r2SCAN meta-GGA run on SnMo6Se8 Chevrel phase, after r2SCAN structural relaxation finished: ballistic conductance per area (across the (0001) plane) = 0.149 ×10¹⁵ S/m², ballistic conductance per area (across the (10-10) plane) = 0.115 ×10¹⁵ S/m², ballistic conductance per area (across the (11-20) plane) = 0.114 ×10¹⁵ S/m², ballistic conductance per area (across the (10-11) plane) = 0.129 ×10¹⁵ S/m²
DFT (PBEsol) run on ThSi2-type BaGe2, after r2SCAN structural relaxation finished: ballistic conductance per area (across the (001) plane) = 0.182 ×10¹⁵ S/m², ballistic conductance per area (across the (100) plane) = 0.230 ×10¹⁵ S/m², ballistic conductance per area (across the (110) plane) = 0.241 ×10¹⁵ S/m², ballistic conductance per area (across the (101) plane) = 0.228 ×10¹⁵ S/m², ballistic conductance per area (across the (111) plane) = 0.240 ×10¹⁵ S/m²
HSE06 hybrid DFT run on YCuPb [#186], after r2SCAN structural relaxation finished: ballistic conductance per area (across the (0001) plane) = 0.0666 ×10¹⁵ S/m², ballistic conductance per area (across the (10-10) plane) = 0.109 ×10¹⁵ S/m², ballistic conductance per area (across the (11-20) plane) = 0.113 ×10¹⁵ S/m², ballistic conductance per area (across the (10-11) plane) = 0.103 ×10¹⁵ S/m²
DFT (PBEsol) run on Al2Ti [Cmmm], with the a axis shorter than b (remark: not checked against measurements) finished: ballistic conductance per area (across the (001) plane) = 0.332 ×10¹⁵ S/m², ballistic conductance per area (across the (100) plane) = 0.477 ×10¹⁵ S/m², ballistic conductance per area (across the (010) plane) = 0.395 ×10¹⁵ S/m², ballistic conductance per area (across the (110) plane) = 0.463 ×10¹⁵ S/m², ballistic conductance per area (across the (101) plane) = 0.429 ×10¹⁵ S/m², ballistic conductance per area (across the (011) plane) = 0.338 ×10¹⁵ S/m²
r2SCAN + SOC run on NbIr [#51], crystal structure from r²SCAN, cell edges b, c, a in order of increasing length finished: ballistic conductance per area (across the (111) plane) = 0.971 ×10¹⁵ S/m²
DFT (PBEsol) run on Hf2Pd2In [#127], after r2SCAN structural relaxation finished: ballistic conductance per area (across the (001) plane) = 0.705 ×10¹⁵ S/m², ballistic conductance per area (across the (100) plane) = 0.298 ×10¹⁵ S/m², ballistic conductance per area (across the (110) plane) = 0.274 ×10¹⁵ S/m², ballistic conductance per area (across the (101) plane) = 0.654 ×10¹⁵ S/m², ballistic conductance per area (across the (111) plane) = 0.617 ×10¹⁵ S/m²
r2SCAN + SOC run on Pt2Si [I4/mmm] (remark: not checked against measurements) finished: ballistic conductance per area (across the (001) plane) = 0.917 ×10¹⁵ S/m², ballistic conductance per area (across the (100) plane) = 0.477 ×10¹⁵ S/m², ballistic conductance per area (across the (110) plane) = 0.514 ×10¹⁵ S/m², ballistic conductance per area (across the (101) plane) = 0.659 ×10¹⁵ S/m², ballistic conductance per area (across the (111) plane) = 0.595 ×10¹⁵ S/m², ballistic conductance per area (mean over all planes) = 0.653 ×10¹⁵ S/m²
HSE06 hybrid DFT run on Li5Ni3N3 [#189], after r2SCAN structural relaxation finished: ballistic conductance per area (across the (0001) plane) = 1.28 ×10¹⁵ S/m², ballistic conductance per area (across the (10-10) plane) = 0.120 ×10¹⁵ S/m², ballistic conductance per area (across the (11-20) plane) = 0.125 ×10¹⁵ S/m², ballistic conductance per area (across the (10-11) plane) = 1.09 ×10¹⁵ S/m²
HSE06 hybrid DFT run on YTe2 [#129], after r2SCAN structural relaxation (remark: without dispersion, so weakly bound layers or chains may lie too far apart) finished: ballistic conductance per area (across the (001) plane) = 0.0102 ×10¹⁵ S/m², ballistic conductance per area (across the (100) plane) = 0.380 ×10¹⁵ S/m², ballistic conductance per area (across the (110) plane) = 0.313 ×10¹⁵ S/m², ballistic conductance per area (across the (101) plane) = 0.340 ×10¹⁵ S/m², ballistic conductance per area (across the (111) plane) = 0.295 ×10¹⁵ S/m²
DFT (PBEsol) run on Y2Ru3Ge5 [#72], r2SCAN-optimized geometry with lattice parameters c < a < b finished: ballistic conductance per area (across the (111) plane) = 0.108 ×10¹⁵ S/m²
HSE06 hybrid DFT run on MnP-type ZrTe [Pnma], r2SCAN structure, axes b < c < a finished: ballistic conductance per area (across the (001) plane) = 0.130 ×10¹⁵ S/m², ballistic conductance per area (across the (100) plane) = 0.160 ×10¹⁵ S/m², ballistic conductance per area (across the (010) plane) = 0.191 ×10¹⁵ S/m², ballistic conductance per area (across the (110) plane) = 0.190 ×10¹⁵ S/m², ballistic conductance per area (across the (101) plane) = 0.142 ×10¹⁵ S/m², ballistic conductance per area (across the (011) plane) = 0.179 ×10¹⁵ S/m²
r2SCAN + SOC run on LuCu4Al8 [I4/mmm], r2SCAN structure finished: ballistic conductance per area (across the (001) plane) = 0.473 ×10¹⁵ S/m², ballistic conductance per area (across the (100) plane) = 0.415 ×10¹⁵ S/m², ballistic conductance per area (across the (110) plane) = 0.439 ×10¹⁵ S/m², ballistic conductance per area (across the (101) plane) = 0.453 ×10¹⁵ S/m², ballistic conductance per area (across the (111) plane) = 0.445 ×10¹⁵ S/m²
r2SCAN meta-GGA run on HfNiGe [Pnma], r2SCAN structure, axes b < a < c finished: ballistic conductance per area (across the (001) plane) = 0.0611 ×10¹⁵ S/m², ballistic conductance per area (across the (100) plane) = 0.0442 ×10¹⁵ S/m², ballistic conductance per area (across the (010) plane) = 0.0775 ×10¹⁵ S/m², ballistic conductance per area (across the (110) plane) = 0.0720 ×10¹⁵ S/m², ballistic conductance per area (across the (101) plane) = 0.0573 ×10¹⁵ S/m², ballistic conductance per area (across the (011) plane) = 0.0750 ×10¹⁵ S/m²
r2SCAN meta-GGA run on Nb2B3 [#63], r2SCAN-optimized geometry with lattice parameters c < a < b finished: ballistic conductance per area (across the (001) plane) = 0.810 ×10¹⁵ S/m², ballistic conductance per area (across the (100) plane) = 0.712 ×10¹⁵ S/m², ballistic conductance per area (across the (010) plane) = 0.561 ×10¹⁵ S/m², ballistic conductance per area (across the (110) plane) = 0.709 ×10¹⁵ S/m², ballistic conductance per area (across the (101) plane) = 0.733 ×10¹⁵ S/m², ballistic conductance per area (across the (011) plane) = 0.807 ×10¹⁵ S/m²
DFT (PBEsol) run on LaIn3 [#221], after r2SCAN structural relaxation finished: ballistic conductance per area (across the (001) plane) = 0.600 ×10¹⁵ S/m², ballistic conductance per area (across the (110) plane) = 0.603 ×10¹⁵ S/m², ballistic conductance per area (across the (111) plane) = 0.591 ×10¹⁵ S/m²
r2SCAN meta-GGA run on alpha-Nb2C [#62], crystal structure from r²SCAN, cell edges b, c, a in order of increasing length finished: ballistic conductance per area (across the (001) plane) = 0.218 ×10¹⁵ S/m², ballistic conductance per area (across the (100) plane) = 0.174 ×10¹⁵ S/m², ballistic conductance per area (across the (010) plane) = 0.177 ×10¹⁵ S/m², ballistic conductance per area (across the (110) plane) = 0.178 ×10¹⁵ S/m², ballistic conductance per area (across the (101) plane) = 0.213 ×10¹⁵ S/m², ballistic conductance per area (across the (011) plane) = 0.191 ×10¹⁵ S/m²